Computed values

When the adsorbed product of the step Si-H* + Ti(OiPr)4 → Si-Ti(OiPr)3* + iPrOH on (100)-oriented Si₀.₅Ge₀.₅ in the 2×1 dimer reconstruction with one chemisorbed H at every dimer atom (θ = 0.82 nm⁻²) is calculated with r²SCAN on r²SCAN+rVV10 geometries (remark: one random arrangement of the alloy; the product may have lower forms), the adsorbate-induced vacuum level shift relative to the adsorbate-free surface is -0.89 eV.

When an isolated B adatom on the clean, W-terminated WC(0001) surface is calculated with r²SCAN+rVV10, the nearest W neighbor distance in the transition-state geometry of the most favorable hop is 2.13 Å, the adatom z coordinate at the saddle point of the easiest hop, with the clean surface's topmost atom at z = 0 is 1.32 Å, the Bader charge at the saddle point of the lowest-barrier hop is -0.90 e and the Hirshfeld spin moment (absolute value) of the diffusing adatom at the top of the lowest hopping barrier is 0.00 μ_B.